## an adatom of Au on free-standing monolayer 2H-MoS2
HSE06 results
remark: not checked against measurements
binding energy of the free neutral atom to the sheet (positive if bound): 0.44 eV

## an adatom of N on free-standing monolayer 2H-WS2
rev-vdW-DF2 results
remark: the same atoms are lower as another defect; not checked against measurements
binding energy of the free neutral atom to the sheet (positive if bound): 1.26 eV

## substrate-free 1L 2H-WSe2 containing an intralayer Co interstitial
HSE06 results
remark: the same atoms are lower as another defect; not checked against measurements
binding energy of the free neutral atom to the sheet (positive if bound): -0.03 eV

## interstitial Pt inside the layer in free-standing monolayer 1T-PtSe2
r2SCAN+rVV10 results
remark: the same atoms are lower as another defect; not checked against measurements
binding energy of the free neutral atom to the sheet (positive if bound): 3.17 eV